Calculated properties

| Compound | Space group | System | Theory | IE (semilocal DFT) [eV] | Semilocal EA [eV] |
|---|---|---|---|---|---|
| CuAlSiSe4 | I222 | (001) surface | r²SCAN+rVV10 | 5.36 | 3.78 |
| LiBiF$_{6}$ (lithium hexafluorobismuthate) | R$\bar{3}$ | (01$\bar{1}$2) face | r²SCAN+rVV10 | 11.08 | 7.40 |